First-principles data

Crystal  Symmetry  Method  Calculated band gap [eV]
In<sub>2</sub>Ga<sub>5</sub>P<sub>3</sub>Sb<sub>4</sub>  R3m, No. 160  HISS  0.3